DFT results

crystal & space group & functional & remark & formation energy [eV/atom] \\
\hline
Co$_2$Fe$_3$Ni$_2$ & #160 & PET-OMat-S (machine-learned potential) & - & 0.04 \\
B$_8$Nb$_3$Ta$_3$ & #2 & MS-B86bl & doubtful: it includes the strain energy of another functional's geometry & -0.78 \\
AgBr$_{12}$CuPd$_2$ & #12 & vdW-DF2 & doubtful: it includes the strain energy of another functional's geometry & -0.41 \\
OSU & #129 & SevenNet-l3i5 (machine-learned potential) & - & -2.39 \\
BaLaP$_2$Pd$_2$ & #164 & HSE & doubtful: it includes the strain energy of another functional's geometry & -1.34 \\
GaMg$_4$SiSn$_2$Sr$_4$ & #6 & r²SCAN+rVV10 & - & -0.55 \\
Cd$_3$Mg$_2$S$_4$Se & #44 & HSE & - & -1.08 \\
Ca$_5$Se$_4$Te & #87 & r²SCAN & - & -2.23 \\
TaPt & P4/mmm & r²SCAN & - & -0.69 \\
Hf$_3$NiO & #63 & HSE & doubtful: it includes the strain energy of another functional's geometry & -1.29 \\
CdGeK$_2$S$_2$Se$_2$ & #5 & PET-OMat-S (machine-learned potential) & - & -0.83 \\
BiLaO$_2$Te & #107 & GGA-PBEsol & - & -1.98 \\
Cs$_2$Se & #43 & DFT-LDA & doubtful: it includes the strain energy of another functional's geometry & -1.08 \\
GeSnTe$_3$ & #162 & PET-OMAD-S (machine-learned potential) & doubtful: it includes the strain energy of another functional's geometry & -0.11 \\
CSi$_2$Ti$_2$V$_2$ & #8 & MACE-MPA-0 (machine-learned potential) & - & -0.48 \\
NiPdSn$_2$ & #164 & AM05 & doubtful: it includes the strain energy of another functional's geometry & -0.32 \\